Computed values

BEEF-vdW gives a neutral Mg vacancy in Ca-Mg-In compound CaMgIn in P31m (27-atom supercell, referenced to the pure elements) (remark: doubtful: it includes the strain energy of another functional's geometry) an E_form of 1.16 eV.
PET-OMat-S (machine-learned potential) predicts that neutral antisite Ge on the U sublattice in scheelite-type UGeO₄ (24-atom supercell, referenced to the pure elements) has an E_form of 5.42 eV.
r2SCAN+rVV10 predicts that a neutral Br vacancy in Zn₂PBr in I4̄2d (32-atom supercell, referenced to the pure elements) has an E_form of 4.23 eV.
PBEsol predicts that neutral antisite Ce on the Ni sublattice in CeNi₂Si₂ (cerium nickel silicide) in I4/mmm (25-atom supercell, referenced to the pure elements) has an E_form of 3.07 eV.
PBEsol predicts that a neutral S vacancy in lithium sulfate in Cmcm (42-atom supercell, referenced to the pure elements) has an E_form of 8.75 eV.
MACE-MPA-0 (machine-learned potential) predicts that a neutral He interstitial in MgZnS2 in P-4m2 (under +1.5% of biaxial strain in the (001) plane, 32-atom cell, from the pure elements) has an E_form of 0.32 eV.
PBEsol gives a neutral H interstitial defect in La₆IrP₂Se₃ in P1̄ (36-atom supercell, referenced to the pure elements) an E_form of -0.47 eV.
SevenNet-l3i5 (machine-learned potential) predicts that neutral antisite Co on the Ti sublattice in Ti-Co-Cu compound TiCo₄Cu in F4̄3m (24-atom supercell, referenced to the pure elements) has an E_form of 2.43 eV.
rev-vdW-DF2 gives a neutral Se vacancy (next to 1 Pt and 2 Sn) in a sheet of Sn₂PtS₄Se₂ (27-atom supercell, referenced to the pure elements) (remark: doubtful: it includes the strain energy of another functional's geometry) an E_form of 1.51 eV.
r2SCAN predicts that a neutral Ta vacancy in silver tantalate in R3̄c (40-atom supercell, referenced to the pure elements) has an E_form of 14.51 eV.
vdW-DF-C09 predicts that neutral antisite Ga on the As sublattice (next to 3 Ga and 1 In) in In₂Ga₂P₃As in Pm (32-atom supercell, referenced to the pure elements) (remark: doubtful: it includes the strain energy of another functional's geometry) has an E_form of 1.75 eV.
r2SCAN gives neutral antisite Zn on the Sn sublattice in Sc-Zn-Sn compound ScZnSn in Pnma (24-atom supercell, referenced to the pure elements) an E_form of 0.14 eV.